a Si dangling bond (backed by three Si) near the interface of HfSiO4 on Si(001), 0.5 Å into the Si from interface 2, the lower (001) face of Si against HfSiO4, total charge 0, reaction: Si-H + HF → Si-F + H2 by HISS (remark: one path at one site in one model; not checked against measurements) → energy of the initial state relative to the neutral passivated site alone and HF in the gas -0.19 eV, energy of the transition state relative to the neutral passivated site alone and HF in the gas 1.45 eV, energy of the final state relative to the neutral passivated site alone and HF in the gas -0.64 eV, reaction energy from separated reactants to separated products -0.82 eV